Simulation summary

gaseous Cu(acac)(C2Me2), name: (acetylacetonato)(2-butyne)copper by ωB97M-V//ωB97X-D3(BJ) (remark: not checked against measurements) => first vertical ionization energy 7.87 eV
gaseous TeMe(OtBu), name: (tert-butoxo)(methyl)tellurium by ωB97M-V//ωB97X-D3(BJ) (remark: not checked against measurements) => first vertical ionization energy 7.79 eV, IP_ad 7.47 eV, EA_ad 0.54 eV, VDE (anion) 1.71 eV
gaseous MgCp(CF3), name: (cyclopentadienyl)(trifluoromethyl)magnesium by ωB97M-V//ωB97X-D3(BJ) (remark: not checked against measurements) => first vertical ionization energy 9.41 eV, IP_ad 8.91 eV, EA_ad 0.36 eV, VDE (anion) 1.09 eV
gaseous MoO2Cl2(OH2), name: aquadichlorodioxomolybdenum by CCSD(T)//ωB97X-D3(BJ) (remark: not checked against measurements) => first vertical ionization energy 11.68 eV, IP_ad 10.48 eV, vertical EA 1.13 eV, AEA (anion consists of loosely bound fragments) 2.59 eV, anion vertical detachment energy (anion consists of loosely bound fragments) 3.32 eV
gaseous TiCl3(dmp), name: trichloro(3-dimethylaminopropyl)titanium by r²SCAN-D4//ωB97X-D3(BJ) (remark: not checked against measurements) => first vertical ionization energy 8.93 eV, vertical EA 1.15 eV, EA_ad 1.65 eV, VDE (anion) 1.93 eV
gaseous CoCp(C4H6), name: (butadiene)(cyclopentadienyl)cobalt by r²SCAN-D4//ωB97X-D3(BJ) (remark: not checked against measurements; the double hybrid and the other functionals disagree) => first vertical ionization energy 6.79 eV, IP_ad 6.47 eV
gaseous SF5Br, name: bromopentafluorosulfur by CCSD(T)//ωB97X-D3(BJ) (remark: not checked against measurements) => first vertical ionization energy 11.71 eV, vertical EA 1.15 eV, EA_ad 2.73 eV, VDE (anion) 4.09 eV
gaseous BMe3(thf), name: trimethyl(tetrahydrofuran)boron by r²SCAN-D4//ωB97X-D3(BJ) (remark: not checked against measurements) => first vertical ionization energy 8.85 eV, IP_ad 7.71 eV
gaseous TiH(iPr)3, name: hydridotriisopropyltitanium by PBE0-D3(BJ)//ωB97X-D3(BJ) (remark: not checked against measurements) => first vertical ionization energy 7.99 eV, adiabatic ionisation energy to the rearranged cation 5.52 eV, vertical EA 0.30 eV, EA_ad 0.84 eV, VDE (anion) 1.08 eV
gaseous Sb(OH)(OiPr)2, name: hydroxodiisopropoxoantimony by B2GP-PLYP-D3(BJ)//ωB97X-D3(BJ) (remark: not checked against measurements) => first vertical ionization energy 9.65 eV, IP_ad 8.99 eV, EA_ad 0.33 eV, VDE (anion) 1.92 eV
gaseous CoCp(SMe2), name: (cyclopentadienyl)(dimethyl sulfide)cobalt by PBE0-D3(BJ)//ωB97X-D3(BJ) (remark: not checked against measurements) => first vertical ionization energy 5.84 eV, IP_ad 5.78 eV
gaseous Se(NH2)(OtBu), name: amido(tert-butoxo)selenium by ωB97M-V//ωB97X-D3(BJ) (remark: not checked against measurements) => first vertical ionization energy 8.45 eV, IP_ad 7.81 eV, EA_ad 0.24 eV
gaseous Hf(OMe)4(NMe3), name: tetramethoxo(trimethylamine)hafnium by B2GP-PLYP-D3(BJ)//ωB97X-D3(BJ) (remark: not checked against measurements) => first vertical ionization energy 9.07 eV, adiabatic ionization energy (cation is a weakly bound complex of fragments) 7.76 eV
gaseous MgCp2(OH2), name: aquabis(cyclopentadienyl)magnesium by B2GP-PLYP-D3(BJ)//ωB97X-D3(BJ) (remark: not checked against measurements) => first vertical ionization energy 7.51 eV, IP_ad 7.25 eV
gaseous Sb(OEt)3, name: triethoxoantimony by CCSD(T)//ωB97X-D3(BJ) (remark: not checked against measurements) => first vertical ionization energy 9.54 eV, EA_ad 0.22 eV, VDE (anion) 2.08 eV
gaseous Ti(NMe2)3(SMe), name: tris(dimethylamido)(methanethiolato)titanium by r²SCAN-D4//ωB97X-D3(BJ) (remark: not checked against measurements) => first vertical ionization energy 7.14 eV, IP_ad 6.80 eV, EA_ad 0.49 eV, VDE (anion) 0.92 eV